Calculations on one absorbed water molecule (undissociated or split into a hydroxyl pair) in an amorphous oxide with cation ratio In:Ga:Zn = 2:1:1 (mean over sites beside voids, Fermi level at the conduction band minimum, against water vapour) with HSE06 (relaxed in HSE06) (remark: a learned potential made the glass; not checked against measurements, and a related check on crystals missed; without dispersion) yield a formation energy (charge 0, as a whole molecule) of -0.37 eV.
Calculations on the reaction CHCCHCO* → CHCCHC* + O* on Rh(111) with r²SCAN+rVV10//rev-vdW-DF2 (remark: the same calculation in rev-vdW-DF2 missed its lab check; the slab's lower magnetic state isn't used) yield an activation barrier relative to the adsorbed reactant of 1.73 eV and an Ea,app (from the gas-phase reactant) of -2.90 eV.
With optB88-vdW//rev-vdW-DF2, we obtain for the reaction Al(Me-amd)(CH3)2* → Al(Me-amd)(CH3)* + CH3* on Al/Ni-terminated NiAl(110) (Me-amd: N,N'-dimethylacetamidinate) (remark: this method puts whole depositions too far uphill) a ΔrE for separately adsorbed species of 0.18 eV.
Calculations on a Si atom (in SiH2; bonded to 2 H, and to 2 Ru of the surface) of reacted SiH4 (split into SiH2 (on Ru) and 2 × H (on Ru)) on clean (110) surface of RuAl (coverage 1.00 per nm²) with r²SCAN ΔSCF on r²SCAN+rVV10 geometries (remark: not checked against measurements; other products may be lower) yield an EB(Si 2p3/2) + Φ(adsorbate-free surface) − EB(Si 2p3/2 of Si bonded to 4 H in gas-phase SiH4) of -3.63 eV, an initial-state Si 2p3/2 binding energy shift (vs. Si bound to 4 H in gaseous SiH4, work function of the adsorbate-free surface added) of 0.15 eV and a screening contribution to the Si 2p3/2 binding energy shift with respect to Si bound to 4 H in gaseous SiH4, with the work function of the adsorbate-free surface added of -3.78 eV.
Calculations on Na_i in α-Al2O3 (charge +1, no free-carrier scattering, 1e20 defects/cm³, 300 K, relaxation-time approximation) with PBEsol (partly with r²SCAN force constants) + T-matrix and Boltzmann transport (remark: the same calculation in r2SCAN missed its lab check on dopants that give free carriers; the defect's scattering is probably a little low) yield a phonon frequency at 50% cumulative lattice thermal conductivity of 4.3 THz and a mean free path below which phonons carry 50% of the heat of 61 nm.
With DFT (r2SCAN), we obtain for P substituting for Ti at the (011) twin boundary in C54 TiSi2 (0.88 solute atoms per nm², with a the shortest axis and c the longest) a minimum P-Si distance of 2.29 Å, a minimum P-Ti distance of 2.71 Å, a q_Bader(P solute) of -0.99 e and a segregation-induced normal expansion of the grain boundary, relative to the undecorated boundary of 0.04 Å.
With PBEsol (partly with r²SCAN force constants) + T-matrix and Boltzmann transport, we obtain for N_Si in Si (charge +1, no free-carrier scattering) (remark: the same calculation in r2SCAN missed its lab check on dopants that give free carriers) a lattice heat conductivity for 1 × 10¹⁷ defects per cubic centimetre at 300 K of 131 W/(m K), a 300 K lattice thermal conductivity at a defect density of 1E18 cm-3 of 131 W/(m K), a lattice thermal conductivity at 300 K for a defect concentration of 1 × 10¹⁹ cm⁻³ of 126 W/(m K), a lattice thermal conductivity (LTC) with 1 × 10^20 defects/cm^3 at T = 300 K of 101 W/(m K) and a κL at 300 K with 1 × 10²¹ defects/cm³ of 60.4 W/(m K).
Calculations on the gas-phase reaction Si(vinyl)(NMe2)3 → SiH(NMe2)3 + C2H2 with PBE0-D3(BJ) yield a magnitude of the imaginary frequency at the transition state of 401 cm-1, a RTS(C-H) for bond breaking of 1.302 Å, a RTS(Si-C) for bond breaking of 3.071 Å and a r‡(Si···H), forming of 1.636 Å.
Calculations on a slab model of the tetragonal ZrO2 (001) surface (P42/nmc, free-standing, 8 cation layers) (indexed on a 3.6 × 3.6 × 5.2 Å cell, bare) with r²SCAN on r²SCAN+rVV10 geometries (remark: not checked against measurements) yield a γ_surf (mean of both faces) of 1.39 J m-2, an E_rel (reference: bulk monoclinic P21/c) of 359.2 meV per cation, an E_rel of the parent crystal (reference: bulk monoclinic P21/c) of 79.8 meV per cation and a vacuum-level difference ΔE_vac between the two sides (absolute value) of 0.00 eV.
With harmonic transition-state theory on r²SCAN+rVV10//rev-vdW-DF2, we obtain for the reaction MoCl4* + B* → MoCl3* + BCl* on Mo(110) precovered with 23.2 B per nm² (1.12 nm² cell) (remark: the same calculation in rev-vdW-DF2 missed its lab check on clean surfaces' barriers; an adsorbed state may be short-lived; the barrier may be too high, as the path starts above the reactants' lowest state; may be too fast, as any rise to the separated fragments isn't counted) a 200 °C forward rate constant per site at unit coverages, log10(k/s⁻¹) of 0.4, a 300 °C forward rate constant per site at unit coverages, log10(k/s⁻¹) of 2.6 and a 400 °C forward rate constant per site at unit coverages, log10(k/s⁻¹) of 4.2.
Calculations on aqueous-phase scission of the germanium–sulfur bond in GeH2(OH)-SGeH3 (a molecular model for GeS2) by HF (3 further explicit waters, etchant at 1 mol/L, associative path) with ωB97M-V/SMD//B3LYP-D4 (remark: this method missed its lab check) yield a gas-phase electronic energy component of the Gibbs free energy of activation at 25 °C of 39.0 kJ/mol, a contribution of implicit solvation to the free energy of activation at 25 °C of -12.3 kJ/mol, a zero-point correction to the Gibbs free energy barrier at 25 °C of -3.7 kJ/mol, a thermal enthalpy term in the activation free energy at 25 °C of 1.6 kJ/mol and an entropy term (-TΔS) of the free energy barrier at 25 °C of 47.4 kJ/mol.
Calculations on SiCl3CH3* → CH3* + SiCl3* on HfSi(210) (Si-term., b < c < a) with harmonic transition-state theory on RPBE//rev-vdW-DF2 (remark: only an estimate, as no saddle converged; the reactant is unbound in this method, so this means little) yield a log10 of the forward rate constant in s⁻¹ at 200 °C of -3.8, a log10 of the forward rate constant in s⁻¹ at 300 °C of -1.2 and a log10 of the forward rate constant in s⁻¹ at 400 °C of 0.7.
Calculations on a surface Zn atom (bonded to 3 O, and to C of the adsorbate; 1.6 Å below the adsorbate-free surface's top heavy atom) beside intact adsorbed InEt3 on bare amorphous InGaZnO4 (coverage 0.86 per nm²) with r²SCAN on r²SCAN+rVV10 geometries (remark: one small patch, and a learned potential made the glass; at best metastable, as a reacted form is lower) yield a Bader atomic charge q(Zn) in the electronic ground state of 1.24 e and a Bader atomic charge q(Zn) in the core-hole final state, hole charge counted of 1.75 e.
With HSE06 on r²SCAN geometries, we obtain for a Ga atom (neighbours O at 1.83, 1.83 and 1.86 Å; nearest metal Ga at 3.09 Å; 1.72 Å from the defect) at an O vacancy (charge +1; the missing O was bonded to 1 In and 2 Ga; nearest metals Ga at 1.7 Å, In at 1.9 Å, Ga at 2.6 Å, Ga at 3.3 Å and In at 3.4 Å) in amorphous In-Ga oxide (In:Ga = 1:1) (remark: a learned potential made the glass; this form is never the stable one in HSE06) a spin-up minus spin-down s-electron count in the atomic PAW sphere of 0.043 electrons, a p-orbital spin population in the atom's PAW sphere of 0.078 electrons and a d-projected spin population within the atomic PAW sphere of 0.013 electrons.
Calculations on the aqueous cleavage of the Si-Ge bond of SiH2(GeH3)-GeH3 (a cluster model of SiGe) by OH⁻ (3 further explicit waters, etchant at 1 mol/L, associative path) with ωB97M-V/SMD//B3LYP-D4 (remark: this method missed its lab check; no saddle was found, so a constrained structure stands in for it; in ωB97M-V/SMD it lies below a neighboring minimum, so is no barrier from that side) yield a relative free energy of TS2 at 25 °C (Si-Ge cleavage, separated reactants taken as zero) of 23.4 kJ/mol.
Calculations on SiHCl* ⟶ SiCl* + H* at the Ni-terminated (100) facet of δ-phase Ni2Si (lattice constants b < a < c) with rev-vdW-DF2 (remark: not checked against measurements) yield a ΔrE for separately adsorbed species of 0.13 eV.
Calculations on a Ga atom (bonded to 4 O; 3.32 Å from the defect) at an O vacancy holding one H (charge +1; as H on metal; the missing O was bonded to 2 In and 1 Ga; nearest metals Ga at 1.6 Å, In at 2.2 Å, In at 2.6 Å, In at 3.2 Å and In at 3.6 Å) in amorphous phase of In-Ga-Zn-O with 3:1:1 cation stoichiometry with HSE06 on r²SCAN geometries (remark: such values missed their lab check; a learned potential made the glass; the sign means little, as η is near 1) yield a C_Q (e²qQ/h) of ⁷¹Ga of -13.9 MHz.
Calculations on the decomposition of chemisorbed or physisorbed Hf(NH2)I to surface-bound Hf(NH)I and H on Hf/N-terminated HfN(100) with r²SCAN+rVV10//rev-vdW-DF2 (remark: this method puts whole depositions too far uphill; the program warned about an electronic state) yield a ΔrE for separately adsorbed species of -0.55 eV.
With r²SCAN+rVV10//rev-vdW-DF2, we obtain for CCHCO adsorbed on the Ni (111) facet (remark: the same calculation in rev-vdW-DF2 missed its lab check) a ΔE_form with CH4, H2O and H2 gases as the energy reference of 4.71 eV.
Calculations on LaRu4Sb12 (Im-3) (r2SCAN structure) with HSE06 + Boltzmann transport with a constant mean free path (remark: the same calculation in r2SCAN missed its lab check) yield a low-field ordinary Hall constant at 295 K (positive if hole-like) of 12.2 ×10⁻¹⁰ m³/C.
Calculations on the NbSi2(10-12) slab with one Cu atom substituted at the Nb site 1.2 Å below its Si-terminated surface with BEEF-vdW on rescaled rev-vdW-DF2 geometries (remark: the same calculation in rev-vdW-DF2 missed its lab check on pure metals) yield an E_sub (Cu replacing Nb, solid Cu and Nb as references) of 1.73 eV and a segregation energy ΔE_seg referenced to a like site 4.1 Å beneath the surface (negative values favour this site) of -1.63 eV.
Calculations on gaseous ZrF (name: zirconium monofluoride) with ωB97M-V//ωB97X-D3(BJ) (remark: a ground state's spin is unsure) yield a VIE of 6.75 eV.
With r²SCAN + T-matrix and Boltzmann transport, we obtain for Mn on In's site in zinc-blende InP (F-43m) (charge -1, 5 unpaired electrons, no free-carrier scattering, 1e20 defects/cm³) (remark: this method missed its lab check on dopants that give free carriers; the defect's scattering is probably a little low; leaves out scattering by the defect's spin or reorientation; the change in the bonds probably reaches beyond the atoms calculated) an average inverse phonon lifetime due to defects at 0.5 THz of 0.028 ns⁻¹, an average inverse phonon lifetime due to defects at 1 THz of 0.56 ns⁻¹, an average inverse phonon lifetime due to defects at 1.5 THz of 4.6 ns⁻¹, an average inverse phonon lifetime due to defects at 2 THz of 25 ns⁻¹ and an average inverse phonon lifetime due to defects at 3 THz of 55 ns⁻¹.
Calculations on a self-supporting film (orientation (110), thickness 0.75 nm) of CoSi2 (Fm-3m, #225) (4 atomic layers, with 5 F atoms/nm² adsorbed in an ordered layer on the top face, 300 K, current along [1-10]) with DFT (r2SCAN) (remark: not checked against measurements) yield a ballistic-limit G/W of 5.59 G₀/nm, a ballistic electrical conductance divided by cross-section area of 0.577 ×10¹⁵ S/m², a ballistic conductance per area normalized to the bulk value of 0.722, an electrical conductivity normalized to the bulk value for the same constant relaxation time of 0.400 and a ballistic conductance relative to the clean film along the same crystal direction of 0.771.
Calculations on a ferroelectric o-phase (Pca21) Hf0.5Zr0.5O2 (001) layer between two grounded Mo (110) contacts (8 cation planes thick, ordered alloy, at -1% biaxial strain, bcc Mo strained to fit the film, abrupt single-domain model, polarization counted from cubic fluorite, planes counted from the interface that the polarization points away from) with r²SCAN+rVV10 (remark: not checked against measurements) yield a DOS(EF) of cation plane 7 of 0.0067 per eV per cation and a DOS(EF) of cation plane 8 of 0.15 per eV per cation.
Calculations on the gas-phase dissociative ionization e⁻ + Si(iBu)Cl2 → Si(iBu)Cl⁺ + Cl + 2 e⁻ with CCSD(T)//ωB97X-D3(BJ) (remark: not checked against measurements) yield a thermodynamic energy threshold E_thr at 0 K of 11.53 eV.
Calculations on WSi2 (310) (C11b structure, unreconstructed, vicinal to (110)) with LDA on rescaled PBEsol geometries (remark: not checked against measurements) yield an electron work function of 4.89 eV.
With DFT (PBEsol), we obtain for wurtzite GaN alloyed with Ca and Zr at 8.33% and 8.33% of the cation sites, respectively ((0001) film at -2% biaxial strain, one quasi-random Ga40Ca4Zr4N48 cell) (remark: not checked against measurements) a stiffened longitudinal acoustic velocity along c of 7.41 km s⁻¹.
Calculations on Pca21-phase Hf0.5Zr0.5O2 doped with 6.25% Al and 6.25% Y (cation-site basis) and containing 3.12% compensating O vacancies (O-site basis) (stress-free, one quasi-random Hf14Zr14Al2Y2O62 cell, uniform polarization reversal with oxygen crossing the cation planes, through Pbcm) with DFT (PBEsol) (remark: not checked against measurements) yield a ΔEsw (switching barrier) of 145.5 meV per formula unit, an E_reversed − E_initial (dopants fixed in place) of 7.5 meV per formula unit and a spontaneous polarization Ps (half the switched charge along c) of 76.4 μC/cm².
Calculations on Si at the coincidence-site interface formed by Mo(110) and wurtzite-type AlN(000-1) with N termination (one solute atom per 0.84 nm², matched at 6:5 surface cells, rotated by 19.5°, AlN strained by 1.4% and -0.6%) with RPBE (remark: not checked against measurements; an idealized interface, with no sites tried inside the AlN) yield an impurity segregation energy from substitutional solution in bulk molybdenum, energetically most favourable site (negative if bound) of -0.52 eV.
With B2GP-PLYP-D3(BJ)//ωB97X-D3(BJ), we obtain for the gas-phase dissociative electron attachment e⁻ + InH2(OSiMe3) → InH2⁻ + OSiMe3 (remark: not checked against measurements) a thermodynamic energy threshold E_thr at 0 K of 2.92 eV.
With r²SCAN+rVV10 with PBEsol's Born charges and ε∞, we obtain for Zr-substituted perovskite BaTiO3 (7 Zr on Ti sites per 8 formula units) (one quasi-random cell, stress-free, space group P1, pseudocubic axes a ≤ b ≤ c, single domain at 0 K and fixed strain) (remark: not checked against measurements; functionals disagree on whether it's polar; seems to include a switch that may be irreversible; the cell is polar, so this may be a frozen ferroelectric's response; its symmetry isn't settled) a differential permittivity along a averaged over fields from −1 to +1 MV/cm of 99.4, a field-induced polarization along a at 1 MV/cm (stiffer sense) of 5.90 μC/cm², a stored energy density at 1 MV/cm along a (stiffer field polarity) of 2.57 J/cm³, a field-induced polarization along a at 1 MV/cm (softer sense) of 11.54 μC/cm² and an ESD at 1 MV/cm along a (softer bias polarity) of 2.57 J/cm³.